First-principles data

- interstitial C near the interface of SiO2 on the polar faces of 4H-SiC, 6.8 Å into the 4H-SiC from interface 1, the Si face, (0001), of 4H-SiC against SiO2, bonded to 1 C + 2 Si at charge +2, bonded to 1 C + 3 Si at charge -2: r2SCAN (remark: one site in one model; shallow levels aren't counted; a lower state of another sort isn't counted) stable charge with the Fermi level at the VBM of 4H-SiC 2 e, stable charge with the Fermi level at the CBM of 4H-SiC -2 e